{"compound": "monoclinic Co2Pt5Ni5", "space_group": "No. 12", "method": "PBEsol", "average DOS within approximately ±0.4 eV of the Fermi level [states/eV per atom]": 1.299, "spin polarization near the Fermi level [%]": -39.21, "largest single-site spin moment (m_max) [μB]": 1.897}
{"compound": "Zr2IrRu3", "space_group": "R-3m", "method": "PBEsol", "volume [Å^3/atom]": 16}
{"compound": "cubic W6NiGa", "space_group": "No. 200", "method": "BEEF-vdW", "formation energy from the elements [eV atom⁻¹]": 0.1}
{"compound": "tetragonal ZrCoZn5", "space_group": "No. 123", "system": "(001) in-plane biaxial strain of -1.6%", "method": "MACE-MPA-0 (machine-learned potential)", "energy relative to the unstrained structure [meV atom⁻¹]": 2.751, "average in-plane stress (tensile positive) [GPa]": -1.738}